First-principles data

Compound & Symmetry & Theory & Remark & Result \\
\hline
half-Heusler TiNiSn & F-43m & r2SCAN with independent particles and HSE06's gap & - & photovoltaic efficiency limit for an absorber thickness of 30 nm 6.9 % \\
KAuBr$_{3}$ & C2/m & r2SCAN+rVV10 with independent particles and HSE06's gap & on HSE06's gap & photovoltaic efficiency limit for an absorber thickness of 30 nm 19.9 %; optical absorption coefficient α at 589 nm 32.43 per μm \\